r2SCAN+rVV10 predicts that the reaction N-H* + Ru(EtCp)(dmpd) → N-Ru(EtCp)* + Hdmpd (first ligand exchange; dmpd = 2,4-dimethylpentadienyl) on β-Si3N4(0001) surface with 6.0 NH2/nm² and 6.0 NH/nm² (A = 1.50 nm² per surface cell) has a Ru-N internuclear distance across the new bond in the optimized product structure of 1.94 Å.